{"compound": "UAgAl", "space_group": "P63/mmc", "method": "PBEsol+SOC", "net spin moment [μ_B/atom]": 0.80}
{"compound": "Ba2CrNbO6", "space_group": "Fm-3m", "method": "TASK", "remark": "not the ground state", "net spin moment [μ_B/atom]": 0.30}
{"compound": "MnAlGe", "space_group": "Pmmn", "system": "spins up-down-up-down", "method": "HISS", "net spin moment [μ_B/atom]": 0.00, "expt.": "MnAlGe (Cu2Sb type, P4/nmm): saturation moment per atom 0.567 μB"}
{"compound": "K2MnFeC6N6", "space_group": "Fm-3m", "method": "hybrid DFT (HSE06)", "net spin moment [μ_B/atom]": 0.31}
{"compound": "Cs2FeBrF6", "space_group": "I4/mmm", "method": "HSE12", "net spin moment [μ_B/atom]": 0.50}
{"compound": "WRuCu", "space_group": "I4mm", "system": "on the lattice of NbRuCu", "method": "r²SCAN+rVV10", "net spin moment [μ_B/atom]": 0.25}
{"compound": "CoNi4Al5", "space_group": "P3m1", "system": "at 4 GPa", "method": "DFT (LDA)", "net spin moment [μ_B/atom]": 0.09}
{"compound": "CaCoNiGe2", "space_group": "I-4m2", "system": "-1% biaxial strain in the (001) plane", "method": "DFT (PBEsol)", "net spin moment [μ_B/atom]": 0.12}
{"compound": "Fe6GeO8", "space_group": "Fm-3m", "system": "at 6 GPa", "method": "LAK", "net spin moment [μ_B/atom]": 1.11}
{"compound": "Sc4Mn2Fe2Si3Ge", "space_group": "Pm", "system": "-3% biaxial strain in the (010) plane", "method": "HSE12", "net spin moment [μ_B/atom]": 1.11}
{"compound": "PtNi6Au", "space_group": "P4/mmm", "system": "-0.75% biaxial strain in the (001) plane", "method": "DFT (PBEsol)", "net spin moment [μ_B/atom]": 0.49}
{"compound": "Cs3TbF6", "space_group": "Fm-3m", "method": "hybrid DFT (HSE06)", "net spin moment [μ_B/atom]": 0.60}
{"compound": "InSnCrCl6", "space_group": "P3", "method": "hybrid DFT (HSE06)", "net spin moment [μ_B/atom]": 0.33}
{"compound": "HfTi2Cr2N5", "space_group": "R3m", "system": "+0.8% biaxial strain in the (0001) plane", "method": "DFT (r2SCAN)", "net spin moment [μ_B/atom]": 0.52}
{"compound": "TiMnPdCd", "space_group": "Pmmm", "system": "+1.5% biaxial strain in the (010) plane", "method": "DFT (LDA)", "remark": "doubtful", "net spin moment [μ_B/atom]": 0.28}
{"compound": "Ir2CoPdSi2", "space_group": "P3m1", "system": "-1% biaxial strain in the (0001) plane", "method": "DFT (r2SCAN)", "net spin moment [μ_B/atom]": 0.18}
{"compound": "PuPt2", "space_group": "Fd-3m", "method": "DFT (PBEsol)", "net spin moment [μ_B/atom]": 1.71}
{"compound": "CuMnO2", "space_group": "P-1", "system": "-1% uniaxial strain along [100]", "method": "DFT (PBEsol)", "net spin moment [μ_B/atom]": 0.00}
{"compound": "MnNbS4", "space_group": "P2/m", "method": "rev-vdW-DF2", "net spin moment [μ_B/atom]": 0.36}
{"compound": "La2Co4MgZn", "space_group": "Amm2", "method": "DFT (PBEsol)", "net spin moment [μ_B/atom]": 0.49}
{"compound": "FeMoO4Cl", "space_group": "P4/nmm", "method": "hybrid DFT (HSE06)", "net spin moment [μ_B/atom]": 0.00}
{"compound": "ZrCo7", "space_group": "Fm-3m", "method": "DFT (r2SCAN)", "net spin moment [μ_B/atom]": 1.32}
{"compound": "Ba4TiRuO8", "space_group": "Cmmm", "system": "-1.5% uniaxial strain along [010]", "method": "rSCAN", "net spin moment [μ_B/atom]": 0.14}
{"compound": "H8Fe3P2O12", "space_group": "P21/c", "method": "TPSSh", "net spin moment [μ_B/atom]": 0.48}